Simulation summary

crystal  symmetry  case  method  volume [Å³/atom]
CsNaBr2  P4/nmm  +1.5% biaxial strain in the (001) plane  PBEsol  38.5